Calculated properties

| crystal | symmetry | system | method | remark | result |
|---|---|---|---|---|---|
| clean α-Al2O3(0001) surface | - | N atom (bonded to 3 H, and to Al of the surface) of intact adsorbed NH3, θ = 0.73 nm⁻² | r²SCAN ΔSCF on r²SCAN+rVV10 geometries | - | BE(N 1s) relative to E_vac of the surface prior to adsorption (single-line experimental calibration) 407.36 eV |
| germanium-I | - | substitutional Cr impurity, spin state with total moment 2 μB for defect charge 0 and 3 μB for defect charge -1 | HSE | may be a broken-symmetry spin state; the carrier changes its orbital on the way; from an extrapolated curve; such barriers missed their lab check, and real ones can be far lower | Eb,n (classical, CC diagram, q = 0 before capture) 0.22 eV; classical hole trapping barrier from configuration-coordinate potential energy curves, defect charge -1 before capture 0.09 eV |
| reactant complex (RC) for the ligand-exchange reaction IrF6 + Zn(C2H5)2 → Ir(C2H5)F5 + Zn(C2H5)F in the gas phase | - | spin multiplicity 4 | ωB97X-D3(BJ) | - | Ir-F bond length (bond that breaks during the reaction) 1.97 Å; Ir–F Mayer BO (bond cleaved in the reaction) 0.51; Zn-C bond length (bond that breaks during the reaction) 2.29 Å; Zn–C Mayer BO (bond cleaved in the reaction) 0.41; separation of the iridium and carbon atoms between which the reaction forms a bond 4.09 Å; Ir-C MBO (bond formed on reaction) 0.00 |
| overlayer of NH2 on Al-terminated Al3Ti(110) | - | cell cross-section 1.4 nm^2 | optB88-vdW//rev-vdW-DF2 | not checked against measurements; the surface itself rearranges; at best metastable in rev-vdW-DF2; may be far too high, as forms that rebuild the surface were set aside | mean reaction energy per adsorbate for forming the adlayer from NH3(g) and H2(g), at 14.3 nm⁻² -0.56 eV |
| amorphous ternary oxide containing indium and zinc in a mole ratio of 1 to 3 | - | O atom (neighbours Zn at 1.93 Å (which has 4 O), Zn at 2.08 Å (4 O), In at 2.13 Å (4 O), In at 2.48 Å (6 O); 1.81 Å from the defect) at an O vacancy (charge +2; the missing O was bonded to 4 In; nearest metals In at 2.2 Å, In at 2.5 Å, In at 2.6 Å, In at 2.6 Å and Zn at 2.9 Å) | HSE06 ΔSCF on r²SCAN geometries | not checked against measurements; a learned potential made the glass; without the cell's charged background, about 0.2 eV higher per unit of positive charge | ΔBE(O 1s) relative to the O mean in the defect-free film 0.92 eV |
| one Cs atom on free-standing pristine monolayer 1H-MoTe2 | - | where it lands | r²SCAN+rVV10 | the spin state depends on the k-mesh | atomic moment of cesium by Hirshfeld analysis 0.00 μ_B; M_tot 1 μ_B |
| amorphous indium gallium zinc oxide with an atomic ratio of In:Ga:Zn = 1:3:2 | - | O atom (neighbours Ga at 1.85 Å (which has 4 O), Zn at 1.90 Å (4 O), Zn at 1.92 Å (4 O), In at 2.63 Å (4 O); 3.37 Å from the defect) at an O vacancy holding one H (charge -1; as H on metal; the missing O was bonded to 2 In and 1 Ga; nearest metals In at 1.4 Å, In at 1.8 Å, Ga at 2.3 Å, Zn at 3.4 Å and Zn at 3.4 Å) | r²SCAN | not checked against measurements; a learned potential made the glass; metals trap two of the electrons, and in HSE06 such forms are almost never as stable as charge +1; without the cell's charged background, about 0.2 eV higher per unit of positive charge; with the core hole its sign may differ | initial-state O 1s core-level binding energy shift relative to the O average in the defect-free film 0.01 eV; initial-state chemical shift of the O 1s XPS binding energy from the same atom's defect-free value -0.46 eV |
| Ru(0001) with a quarter monolayer of atomic oxygen adsorbed at hcp hollows in a (2×2) arrangement | - | P atom (bonded to 3 H, and to Ru of the surface) of intact adsorbed PH3, θ = 0.99 nm⁻² | RPBE ΔSCF on r²SCAN+rVV10 geometries | not checked against measurements; at best metastable, as a reacted form is lower | EB(P 2p3/2) + Φ(adsorbate-free surface) − EB(P 2p3/2 of P bonded to 3 H in gas-phase PH3) -1.50 eV |
| gas-phase dissociative electron attachment e⁻ + Me2SO2 → CH3SO2⁻ + CH3 | - | parent molecule: dimethyl sulfone | B2GP-PLYP-D3(BJ)//ωB97X-D3(BJ) | not checked against measurements | thermochemical reaction threshold ΔE(0 K) 0.52 eV |
| bare W(110) slab | - | tetrakis(dimethylamido)molybdenum adsorbed on a full inhibitor layer of bis(dimethylamino)dimethylsilane (bound by SiMe2(NMe2)2 → SiC4H12N* + C2H6N*; 1.3 per nm²), at a gas pressure of 10 Pa, in a 1.48 nm² simulation cell | transition-state theory on optB88-vdW//r²SCAN+rVV10 | not checked against measurements; with estimated vibrations | log10 θ_mol,eq (fractional, non-reactive) at 250 °C -7.5 |
| electron-attachment-induced fragmentation of vapor-phase SnF2I into SnF2⁻ and neutral I | - | - | r²SCAN-D4//ωB97X-D3(BJ) | not checked against measurements | thermochemical reaction threshold ΔE(0 K) -0.41 eV |
| B1-phase Al0.67Sc0.33N with In occupying 12.5% of cation sites | - | cell and ions relaxed to zero stress, single Al26Sc16In6N48 SQS cell | HSE06 on r²SCAN+rVV10 geometries | not checked against measurements | VBM relative to wurtzite, aligned at the anions 0.90 eV; conduction band minimum relative to that of the wurtzite phase, anion-aligned -0.44 eV |
| MgO | Fm-3m | N on O's site next to a vacancy of O, in its lowest form at each charge | r²SCAN | not checked against measurements | relaxation volume in charge state 0 5.6 Å3 |
| parallel bilayer of GaSe-type AlS on H-MoTe2 in AbA CaaC stacking | - | site order bottom to top, uppercase = anion, coherently strained layers | LDA | not checked against measurements | VBM relative to the vacuum level above -5.125 eV; conduction-band minimum (CBM) measured from the upper-surface vacuum level -4.434 eV |
| gas-phase reaction WCl5 + SiF(OSiH3)3 → WCl4F + SiCl(OSiH3)3 | - | second reactant: a molecular model of a fluoride; surface modeled: silica | PBE0-D3(BJ)//ωB97X-D3(BJ) | not checked against measurements; strong spin-orbit coupling is left out | enthalpy change from reactants to products at 298 K 31.8 kJ/mol |
| Ti-doped polar orthorhombic HfO2 (Pca2₁) with Ti on 6.25% of cation sites | - | (001)-oriented film at -2% epitaxial strain, biaxial, one Hf30Ti2O64 special quasirandom structure, uniform switching in which polar layers become spacers and vice versa | r²SCAN+rVV10 | - | volume per cation site (TS) 31.94 Å3; calculated E_gap (at the transition state) 3.50 eV |
| titanium disilicide (TiSi2) | Fddd | C54 structure, axes b < a < c, in biaxial tension in (010), equal strains in the plane, free along its normal | r²SCAN | - | lowest vibrational frequency of a small supercell biaxially strained by 6% (rigid translations removed, imaginary shown as negative) 3.89 THz; lowest vibrational frequency of a small supercell biaxially strained by 8% (rigid translations removed, imaginary shown as negative) 3.46 THz |
| strontium-doped ZrO2 in the polar Pca2_1 phase, Sr on 3.12% of cation sites with compensating V_O on 1.56% of O sites | - | (111)-oriented film at -2% epitaxial strain, biaxial, one Zr31SrO63 special quasirandom structure, uniform switching in which polar layers become spacers and vice versa | r²SCAN+rVV10 | not checked against measurements | switching barrier Eb 41.3 meV per formula unit; energy offset of the reversed-polarization state from the starting state, without dopant migration 33.4 meV per formula unit; ferroelectric polarization Ps along c, half of the total reversal 2P_s 51.1 μC/cm²; spontaneous polarization along the film normal 30.5 μC/cm² |
| Si3N4 in non-crystalline form | - | reaction Si-N + H2S → Si-SH + H-N of one molecule with one Si-N bond, 3-bond average, typical sites | r²SCAN+rVV10 | barely checked against measurements; a learned potential made the glass; probably about 0.2 eV too low, to judge by coupled cluster on molecules; many such bonds gave no path; at some sites the attacked bond doesn't fully break; at some sites the search may have missed a lower form; at some sites a higher saddle may lie on the way | relative TS energy ΔETS (w.r.t. the gas-phase reactant and guest-free glass) 4.72 eV |
| bare Mo(110) slab | - | reaction [C5H7O2]* + Mo(MeCp)(CO)2(NO) → [C5H7O2]Mo(MeCp)(CO)(NO)* + CO (Mo(MeCp)(CO)2(NO) = dicarbonyl(methylcyclopentadienyl)(nitrosyl)molybdenum) at a full inhibitor layer of acetylacetone (enol) (bound by Hacac → C5H7O2* + ½ H2; 3.3 per nm²), simulation cell cross-section 1.54 nm² | r²SCAN+rVV10 | an unconfirmed saddle | interatomic distance between the reacting molybdenum and oxygen atoms at the transition state 2.42 Å; interatomic distance between the reacting molybdenum and carbon atoms at the transition state 2.42 Å |
| HfCp(NH) adsorbed on Hf/N-terminated HfN(100) | - | - | rev-vdW-DF2 | this method missed its lab check; the program warned about an electronic state | formation energy taking Hf(s), CH4(g), NH3(g) and H2(g) as the reference states 3.02 eV |
| the gas-phase reaction Nb(iPr)F4 → NbF4 + iPr | - | - | a collision-limit estimate on CCSD(T)//PBE0-D3(BJ) | not checked against measurements | log10 k∞ (s⁻¹), upper bound, 200 °C -4.5; log10 k∞ (s⁻¹), upper bound, 300 °C -0.3; log10 k∞ (s⁻¹), upper bound, 400 °C 2.6 |
| gas-phase reaction Ga(NMe2)2(OiPr) → Ga(NMe2)(OiPr) + NMe2 | - | - | PBE0-D3(BJ) | not checked against measurements | bond dissociation enthalpy at 298 K 284.8 kJ/mol; reaction entropy at 298 K and 1 bar 189 J/(mol K) |
| the gas-phase reaction cyclo[CH(CH3)CH2CH2CH2CH2CH2] → cyclo[C(CH3)CH2CH2CH2CH2CH] + H2 | - | - | ωB97M-V//PBE0-D3(BJ) | not checked against measurements | molar enthalpy of reaction at 298 K 117.0 kJ/mol |